{"formula": "AgCd2GaSe2S2", "sg": "Cm", "xc": "r2SCAN+rVV10 and r2SCAN", "largest longitudinal e [C/m²]": 0.33, "largest longitudinal d [pC/N]": 11.0, "largest shear d [pC/N]": 20.7, "size of hydrostatic d [pC/N]": 3.0, "largest longitudinal g [mV m/N]": 109, "largest thickness coupling k2 [%]": 1.6}
{"formula": "CaWON2", "sg": "P1", "xc": "r2SCAN", "largest longitudinal e [C/m²]": 5.60, "largest longitudinal d [pC/N]": 35.0, "largest shear d [pC/N]": 52.4, "size of hydrostatic d [pC/N]": 26.1, "largest longitudinal g [mV m/N]": 70.3, "largest thickness coupling k2 [%]": 27.0}